Simulation summary

WNi2Ga in P4/mmm; MS0; density of states within about 0.2 eV of the Fermi energy 0.810 states/eV per atom; average electron speed at the Fermi level 4.059 10⁵ m/s
ordered Ta0.5Nb0.5N in No. 44; DFT-r2SCAN; density of states within about 0.2 eV of the Fermi energy 0.042 states/eV per atom
Co2AlGa2 in No. 164; MS0; density of states within about 0.2 eV of the Fermi energy 0.769 states/eV per atom
Pt5InGe in No. 123; DFT-r2SCAN; density of states within about 0.2 eV of the Fermi energy 0.428 states/eV per atom; modulus of rigidity (Hill average) 70.20 GPa; Young's modulus (Voigt–Reuss–Hill average) 189.6 GPa; C11 282.9 GPa; C12 192.7 GPa; C13 165.9 GPa
Cd6InSb in No. 139; DFT-PBEsol (remark: doubtful); density of states within about 0.2 eV of the Fermi energy 0.483 states/eV per atom
Ta2Nb5 in No. 139, biaxial ε∥ = -1%, (001) plane; DFT-r2SCAN; density of states within about 0.2 eV of the Fermi energy 1.383 states/eV per atom; E_strain 3.193 meV per atom; mean in-plane stress σ∥ (positive = tensile) -2.592 GPa
V7Mo2 in No. 12, pressure: 6 GPa; optB88-vdW; density of states within about 0.2 eV of the Fermi energy 1.348 states/eV per atom
CrPt7 in No. 139, -1.5% strain applied along the [001] axis; N12; density of states within about 0.2 eV of the Fermi energy 1.410 states/eV per atom; spin polarization around the Fermi energy 34.43 %; maximum local spin moment 2.418 μB
LaTiNi2Ge2 in No. 164; LAK; density of states within about 0.2 eV of the Fermi energy 0.578 states/eV per atom
ZrAuF6 in No. 225; DFT (LDA); density of states within about 0.2 eV of the Fermi energy 0.735 states/eV per atom
RhPt2Cu4Ni in No. 139, biaxial ε∥ = -1.5%, (001) plane; r²SCAN+SOC; density of states within about 0.2 eV of the Fermi energy 1.166 states/eV per atom; E_strain 3.438 meV per atom; mean in-plane stress σ∥ (positive = tensile) -2.861 GPa
Lu5CSe4 in No. 79, in the La5CSe4 lattice; r²SCAN+SOC; density of states within about 0.2 eV of the Fermi energy 0.621 states/eV per atom
La2FeRhGe4 in No. 38, +1.5% biaxial (010) strain at constant perpendicular cell length; DFT-r2SCAN (remark: doubtful: the average over energy may be far from the value at the Fermi level itself, and can even change the other way); density of states within about 0.2 eV of the Fermi energy 0.418 states/eV per atom
MgTaRh2 in Fm-3m; LAK; density of states within about 0.2 eV of the Fermi energy 0.720 states/eV per atom; average electron speed at the Fermi level 3.326 10⁵ m/s
Sr2Au4AgSn3 in P-4m2, +2% biaxial strain in the (001) plane; v2-sregTM; density of states within about 0.2 eV of the Fermi energy 0.354 states/eV per atom
1T-niobium(IV) selenide in No. 164; r²SCAN+rVV10; density of states within about 0.2 eV of the Fermi energy 0.589 states/eV per atom; average electron speed at the Fermi level 4.659 10⁵ m/s